Calculated properties

DFT (r2SCAN) run on SnAgTb (P63mc, hexagonal) finished: heat of formation = -0.7 eV atom⁻¹